DFT results

Within SevenNet-0 (machine-learned potential), Hf5TaN6 (#38) (-1.6% biaxial strain in the (001) plane) is found to have an energy relative to the unstrained cell of 8.519 meV/atom and a mean in-plane stress, positive in tension of -7.408 GPa. Within EAM (force field), TaMo (Cmmm) (+1.5% biaxial strain in the (100) plane) is found to have an energy relative to the unstrained cell of 7.584 meV/atom and a mean in-plane stress, positive in tension of 4.838 GPa.